Calculated properties

Q: What does GGA-PBEsol give for Ti substituting for Si at the Σ5 (310)[001] symmetric tilt grain boundary in fluorite NiSi2 (1 solute atom per 0.92 nm²) (remark: not checked against measurements; may depend strongly on the coverage; the fracture surfaces are metastable; the cut leaves faces that lie above the crystal's plain ones)?
A: The Rice-Wang change in cleavage work per impurity atom (negative when embrittling), impurity at its minimum-energy site on either cleaved surface is 0.87 eV.